DFT results

Ca4TeSeF4 [Cmmm]; Hartree-Fock+SOC (remark: doubtful: it includes the strain energy of another functional's geometry); mixing enthalpy with respect to I4/mmm Ca2TeF2 and I4/mmm Ca2SeF2: 8.885 meV per atom